Simulation summary

[mBJ] tetragonal Al₂CO (P4̄m2), biaxially strained by -2% in the (001) plane: computed band gap = 1.78 eV
[r2SCAN] monoclinic ordered Zr₀.₅Hf₀.₅Se₂ (C2/m): computed band gap = 0.69 eV